Computed values

[r2SCANh] LiZn5Ta5O17(SO4) in Cc: volume = 12.6 Å³/atom
[DD-RSH-CAM with spin-orbit coupling] In2GaN3 in Cc: calculated VBM–CBM gap = 1.08 eV